Computed values

Ge1 Mn1 Ru1 in #194 was studied in r2SCAN meta-GGA, where its computed Eg equals 0.00 eV.

Within WC, Pd4CuAgSn2 in P4/nmm is found to have a computed Eg of 0.00 eV.

Al1 O4 W1 in #65 (+1.5% uniaxial strain along [010], other dimensions held) was studied in r2SCAN+SOC, where its computed Eg equals 0.00 eV.

Cd2 Hg1 S2 Se1 in #44 was studied in r2SCAN meta-GGA, where its computed Eg equals 0.66 eV.